[r²SCAN] TaGe2 in P6222: L* value = 80, CIELAB a* (+ red, − green) = -2, CIELAB b* = 1, colour coordinate C* (CIELAB) = 2
[r²SCAN] NbNi5Zn4 in P4/mmm, No. 123: L* value = 81, CIELAB a* (+ red, − green) = 0.00, CIELAB b* = 10, colour coordinate C* (CIELAB) = 10
[r²SCAN] Sr2Pt4As3 in I-4m2, No. 119: L* value = 71, CIELAB a* (+ red, − green) = 6, CIELAB b* = 4, colour coordinate C* (CIELAB) = 7
[r²SCAN] Li2PtSb in F-43m, No. 216: L* value = 51, CIELAB a* (+ red, − green) = 40, CIELAB b* = -8, colour coordinate C* (CIELAB) = 41
[r²SCAN] Sc2ZnS in Cmcm: L* value = 75, CIELAB a* (+ red, − green) = 4, CIELAB b* = 20, colour coordinate C* (CIELAB) = 20
[r²SCAN] Mg14AlBi in Amm2, No. 38: L* value = 95, CIELAB a* (+ red, − green) = 0.00, CIELAB b* = 0.00, colour coordinate C* (CIELAB) = 0.00
[r²SCAN] HfCuAl5 in P4/mmm, No. 123: L* value = 79, CIELAB a* (+ red, − green) = 2, CIELAB b* = 0.00, colour coordinate C* (CIELAB) = 2
[r2SCAN+rVV10] Ag2AuAsTe4 in P2/m, No. 10: L* value = 86, CIELAB a* (+ red, − green) = -1, CIELAB b* = 0.00, colour coordinate C* (CIELAB) = 1
[r²SCAN] LaPdAl4Ge2 in R-3m, No. 166: L* value = 78, CIELAB a* (+ red, − green) = -2, CIELAB b* = 2, colour coordinate C* (CIELAB) = 3
[r²SCAN] Pt6AuAl in P4/mmm, No. 123: L* value = 85, CIELAB a* (+ red, − green) = -1, CIELAB b* = 3, colour coordinate C* (CIELAB) = 3
[r²SCAN] Y2AgZn16 in R3m, No. 160: L* value = 81, CIELAB a* (+ red, − green) = 0.00, CIELAB b* = -6, colour coordinate C* (CIELAB) = 6
[r²SCAN] Mo4BeB3 in Pmm2, No. 25: L* value = 77, CIELAB a* (+ red, − green) = 0.00, CIELAB b* = 5, colour coordinate C* (CIELAB) = 5
[r²SCAN] Hf4Ru3Rh in I4/mmm, No. 139: L* value = 73, CIELAB a* (+ red, − green) = 2, CIELAB b* = 4, colour coordinate C* (CIELAB) = 4
[r²SCAN] Ba4Pt2In3 in C2/m: L* value = 76, CIELAB a* (+ red, − green) = 2, CIELAB b* = 10, colour coordinate C* (CIELAB) = 10
[r²SCAN] Pd5PtCu2 in Pbam, No. 55: L* value = 86, CIELAB a* (+ red, − green) = 0.00, CIELAB b* = 3, colour coordinate C* (CIELAB) = 3
[r²SCAN] MgTiCu2 in Fm-3m: L* value = 74, CIELAB a* (+ red, − green) = 2, CIELAB b* = 9, colour coordinate C* (CIELAB) = 10
[r²SCAN] Rh3Zn2Si in Cmmm: L* value = 76, CIELAB a* (+ red, − green) = 0.00, CIELAB b* = 1, colour coordinate C* (CIELAB) = 1
[r²SCAN] YNiPt in Imma, No. 74: L* value = 83, CIELAB a* (+ red, − green) = -3, CIELAB b* = 5, colour coordinate C* (CIELAB) = 6
[r²SCAN] SmFe2Ge2 in I4/mmm, No. 139: L* value = 73, CIELAB a* (+ red, − green) = 2, CIELAB b* = 4, colour coordinate C* (CIELAB) = 5
[r²SCAN] Mg2Rh3Ge in P-3m1, No. 164: L* value = 76, CIELAB a* (+ red, − green) = 1, CIELAB b* = 0.00, colour coordinate C* (CIELAB) = 1
[r²SCAN] Sr2Ca6Pd in Fm-3m, No. 225: L* value = 88, CIELAB a* (+ red, − green) = -3, CIELAB b* = 11, colour coordinate C* (CIELAB) = 11
[r²SCAN] YRhAl4 in Cmcm, No. 63: L* value = 80, CIELAB a* (+ red, − green) = 2, CIELAB b* = 1, colour coordinate C* (CIELAB) = 2
[r²SCAN] Pd7Pt2In3 in Fmmm, No. 69: L* value = 82, CIELAB a* (+ red, − green) = -1, CIELAB b* = 4, colour coordinate C* (CIELAB) = 4
[r2SCAN+rVV10] SrBi in P4/mmm, No. 123: L* value = 75, CIELAB a* (+ red, − green) = -5, CIELAB b* = 25, colour coordinate C* (CIELAB) = 26